Simulation summary

## MnCuZnGa (space group Pmmm)
r²SCAN, with independent particles results
thin-film extinction coefficient (k) at λ = 193 nm: 2.16
refractive index n of the film at 193 nm: 1.35